The band of the antisymmetric C-H stretch of CH3 bonded to N (the higher in wavenumber of 2 such; 3 modes per cell) at the reacting site after the step Ge-H* + Hf(NMe2)4 → Ge-Hf(NMe2)3* + HNMe2 on hydrogen-terminated germanium (111) with one hydrogen atom on every surface atom (lateral cell size 1.2 nm²) was studied in PBEsol (remark: not checked against measurements; the product may have lower forms), where its infrared intensity (per cell, field normal to the surface) equals 0.7 km/mol.
Ta on one Ti site 0.2 Å below the TiN(100) surface was studied in r²SCAN+rVV10 on rescaled rev-vdW-DF2 geometries (remark: the same calculation in rev-vdW-DF2 missed its lab check on pure metals; reference state: run without spin, though it may be magnetic), where its segregation energy (from the like site 4.2 Å deep, negative if this site is favored) equals -0.27 eV.